First-principles data

1. Hf2Si2O5N2 (amorphous), one H2 molecule, at one cell's bottleneck, in a ring of 1 Hf, 5 Si, 4 N and 2 O atoms, centred 1.98 Å from the nearest atom of the undisturbed glass, closest contact H to O 2.15 Å: r²SCAN+rVV10 (remark: not checked against measurements; a learned potential made the glass) barrier to permeation (highest point of the easiest path through the glass, relative to the free gas) 0.90 eV, barrier to diffusion (highest point of the easiest path through the glass, relative to the lowest site) 0.91 eV, zero-point correction to the barrier to permeation 0.14 eV
2. CaMgSi2O6 (amorphous), one H2 molecule, at one cell's bottleneck, in a ring of 2 Ca, 1 Mg, 4 Si and 7 O atoms, centred 1.47 Å from the nearest atom of the undisturbed glass, closest contact H to O 1.75 Å: PBE0-D3(BJ) on r²SCAN+rVV10 geometries (remark: not checked against measurements; a learned potential made the glass; bonds of the glass change) barrier to permeation (highest point of the easiest path through the glass, relative to the free gas) 0.84 eV, barrier to diffusion (highest point of the easiest path through the glass, relative to the lowest site) 1.08 eV
3. WO3 (amorphous), one N2 molecule, closest guest–host pair N···O at 3.00 Å, in one cell's bottleneck centred 2.89 Å from the nearest atom of the glass without the guest: r²SCAN+rVV10 (remark: not checked against measurements; a learned potential made the glass; its cells are open ones, with large voids; what the saddle joins is unconfirmed; a lower path may be missing; the top is approximate, as no saddle converged) barrier to permeation (highest point of the easiest path through the glass, relative to the free gas) -0.15 eV, zero-point correction to the barrier to permeation 0.02 eV
4. TiSi2O6 (amorphous), one CO2 molecule, at one cell's bottleneck, in a ring of 3 Ti, 3 Si and 6 O atoms, centred 2.28 Å from the nearest atom of the undisturbed glass, closest contact O to O 2.58 Å: PBE0-D3(BJ) on r²SCAN+rVV10 geometries (remark: not checked against measurements; a learned potential made the glass; for the intact gas, which may also react with the glass) barrier to permeation (highest point of the easiest path through the glass, relative to the free gas) 0.94 eV, barrier to diffusion (highest point of the easiest path through the glass, relative to the lowest site) 1.41 eV
5. amorphous GeSe2, one CO molecule, at one cell's bottleneck, centred 1.98 Å from the nearest atom of the undisturbed glass, closest contact O to Se 2.93 Å: PBE0-D3(BJ) on r²SCAN+rVV10 geometries (remark: not checked against measurements; a learned potential made the glass) barrier to permeation (highest point of the easiest path through the glass, relative to the free gas) 0.52 eV, barrier to diffusion (highest point of the easiest path through the glass, relative to the lowest site) 0.76 eV
6. La2Si2O7 (amorphous), one Kr atom, at one cell's bottleneck, in a ring of 5 La, 1 Si and 6 O atoms, centred 1.79 Å from the nearest atom of the undisturbed glass, closest contact Kr to O 2.61 Å: rev-vdW-DF2 on r²SCAN+rVV10 geometries (remark: not checked against measurements; a learned potential made the glass; bonds of the glass change; the energy may include a settling of the glass; a lower path may be missing) barrier to permeation (highest point of the easiest path through the glass, relative to the free gas) 3.69 eV, barrier to diffusion (highest point of the easiest path through the glass, relative to the lowest site) 3.21 eV
7. amorphous GeS2, one CO molecule: PBE0-D3(BJ) on r²SCAN+rVV10 geometries (remark: not checked against measurements; a learned potential made the glass; in some cells the barrier is only a lower bound for its path, or one of the path's saddles is unconfirmed, so the barrier may be too low) barrier to permeation (highest point of the easiest path through the glass, relative to the free gas, median over 5 cells) 0.45 eV, barrier to diffusion (highest point of the easiest path through the glass, relative to the lowest site, median over 5 cells) 0.73 eV
8. GeSe (amorphous), one H2O molecule: r²SCAN on r²SCAN+rVV10 geometries (remark: not checked against measurements; a learned potential made the glass; in some cells a lower path may be missing, or what the saddle joins is unconfirmed, or the barrier is only a lower bound for its path) barrier to permeation (highest point of the easiest path through the glass, relative to the free gas, median over 5 cells) 0.81 eV, barrier to diffusion (highest point of the easiest path through the glass, relative to the lowest site, median over 5 cells) 1.09 eV
9. Na2Si2O5 (amorphous), one H2O molecule: rev-vdW-DF2 on r²SCAN+rVV10 geometries (remark: not checked against measurements; a learned potential made the glass; for the intact gas, which may also react with the glass; in some cells one of the path's saddles is unconfirmed, so the barrier may be too low, or a lower path may be missing) barrier to permeation (highest point of the easiest path through the glass, relative to the free gas, median over 5 cells) 0.38 eV, barrier to diffusion (highest point of the easiest path through the glass, relative to the lowest site, median over 5 cells) 1.39 eV
10. MgAl2O4 (amorphous), one Kr atom, closest guest–host pair Kr···Al at 2.43 Å, in one cell's bottleneck centred 0.8 Å from the nearest atom of the glass without the guest: rev-vdW-DF2 on r²SCAN+rVV10 geometries (remark: not checked against measurements; a learned potential made the glass; bonds of the glass change; a lower path may be missing) barrier to permeation (highest point of the easiest path through the glass, relative to the free gas) 5.90 eV, barrier to diffusion (highest point of the easiest path through the glass, relative to the lowest site) 3.00 eV
11. BSG (Si30B8O72, B:Si = 4:15), one N2 molecule, at one cell's bottleneck, in a ring of 8 Si, 2 B and 10 O atoms, centred 1.86 Å from the nearest atom of the undisturbed glass, closest contact N to O 2.54 Å: r²SCAN on r²SCAN+rVV10 geometries (remark: not checked against measurements; the glass is a bond-switching model) barrier to permeation (highest point of the easiest path through the glass, relative to the free gas) 1.34 eV, barrier to diffusion (highest point of the easiest path through the glass, relative to the lowest site) 1.42 eV
12. InGaZnO4 (amorphous), one Ne atom: rev-vdW-DF2 on r²SCAN+rVV10 geometries (remark: not checked against measurements; a learned potential made the glass; in some cells a lower path may be missing, or the top is approximate, as no saddle converged) barrier to permeation (highest point of the easiest path through the glass, relative to the free gas, median over 5 cells) 2.61 eV, barrier to diffusion (highest point of the easiest path through the glass, relative to the lowest site, median over 5 cells) 1.95 eV
13. amorphous As2Se3, one H2O molecule, at one cell's bottleneck, centred 2.43 Å from the nearest atom of the undisturbed glass, closest contact H to Se 2.66 Å: PBE0-D3(BJ) on r²SCAN+rVV10 geometries (remark: not checked against measurements; a learned potential made the glass; a lower path may be missing) barrier to permeation (highest point of the easiest path through the glass, relative to the free gas) 0.09 eV, barrier to diffusion (highest point of the easiest path through the glass, relative to the lowest site) 0.70 eV
14. amorphous organosilicate dielectric (SiCOH) containing one -CH3 group per silicon atom (simulated as Si22C22O33H66), one Kr atom, closest guest–host pair Kr···H at 2.71 Å, in one cell's bottleneck centred 1.63 Å from the nearest atom of the glass without the guest: PBE0-D3(BJ) on r²SCAN+rVV10 geometries (remark: not checked against measurements; the glass is a bond-switching model) barrier to permeation (highest point of the easiest path through the glass, relative to the free gas) 0.20 eV, barrier to diffusion (highest point of the easiest path through the glass, relative to the lowest site) 0.40 eV